- gaseous MoO2F, name: fluorodioxomolybdenum: r²SCAN-D4//ωB97X-D3(BJ) (remark: not checked against measurements) vertical ionization energy 9.75 eV, adiabatic ionization energy 9.47 eV, vertical electron affinity 1.78 eV, adiabatic electron affinity 2.07 eV, anion vertical detachment energy 2.18 eV